Simulation summary

Task: estimate the r2SCAN result for amorphous Nb2O5 with one added Rh atom (charge state q = 0, lowest-energy site per supercell, averaged over supercells) (remark: a learned potential made the glass; an electronic state is unsure).
Answer: Q_B(Rh) 0.49 e and total magnetisation 1 Bohr magnetons

Q: What does r2SCAN give for an extra Rh atom in amorphous GeSe (charge 0, mean over cells) (remark: a learned potential made the glass; charge or spin leaves the guest in some cells)?
A: The Bader atomic charge of Rh at the TS of the hop is -0.22 e, the total magnetization at the diffusion saddle point is 1 Bohr magnetons, the shortest interatomic distance to Rh at the migration transition state is 2.41 Å and the distortion energy of the amorphous matrix at the saddle point for migration is 1.83 eV.

Task: estimate the r2SCAN on r2SCAN+rVV10 geometries result for a surface Rh atom (bonded to 9 Rh, and to C of the adsorbate; 0.2 Å above the adsorbate-free surface's top heavy atom; one of 2 alike) beside the adsorbed product of the step ZnEt* → Zn* + Et* (earlier: ZnEt2 dissociates at its bond to Et) on bare Rh(111) (coverage 1.01 per nm²) (remark: the product may have lower forms).
Answer: ground-state partial charge on Rh from Bader analysis 0.07 e and q_Bader(Rh) with the core hole (hole charge included) -0.08 e

Q: What does r2SCAN give for a rhodium-for-hafnium substitution in HfN (Fm-3m, no. 225)?
A: The net Bader charge of rhodium is -0.14 e, the local magnetic moment on Rh is 0 Bohr magnetons, the Ω_rel is 4.1 Å3, the closest Rh-N contact is 2.06 Å and the closest Rh-Hf contact is 2.54 Å.